DFT results

the relaxation of a second structure type (r2SCAN+rVV10) predicts that RbGaSn (P6_3/mmc) has a calculated functional's gap in the half-Heusler form of 0.00 eV.
r2SCAN gives the (10-12) surface of TaCu2 (P6/mmm) a surface energy of 2.4 J/m².
r2SCAN gives FeInSn (Fddd) a shear modulus of 38 GPa and a Young's modulus of 98 GPa.
r2SCAN predicts that Sm4Pt3Zn (Pmm2) has a volume of 24 Å³ per atom.